Simulation summary

gaseous FeO(OH), name: hydroxooxoiron by PBE0-D3(BJ)//ωB97X-D3(BJ) (remark: not checked against measurements; a ground state's spin is unsure) => vertical ionization energy 10.17 eV, vertical electron affinity (VEA) 1.87 eV, adiabatic electron affinity (AEA) 1.98 eV
gaseous SnMe3(OH), name: hydroxotrimethyltin by PBE0-D3(BJ)//ωB97X-D3(BJ) (remark: not checked against measurements) => vertical ionization energy 9.33 eV, adiabatic ionization potential 8.69 eV
gaseous SnMe3(iPr), name: isopropyltrimethyltin by PBE0-D3(BJ)//ωB97X-D3(BJ) (remark: not checked against measurements) => vertical ionization energy 8.57 eV, adiabatic ionization potential 7.62 eV
gaseous WF5(OSiMe3), name: pentafluoro(trimethylsiloxo)tungsten by PBE0-D3(BJ)//ωB97X-D3(BJ) (remark: not checked against measurements) => vertical ionization energy 10.98 eV, adiabatic ionization potential 9.87 eV, vertical electron affinity (VEA) 1.74 eV, adiabatic electron affinity (AEA) 2.31 eV, anion vertical detachment energy 3.07 eV